{"formula": "orthorhombic In8TeSeS2", "sg": "Pmm2", "case": "2 + 2 superlattice", "xc": "r2SCAN", "average bond length from Te to its 6 closest atoms [angstrom]": 3.029}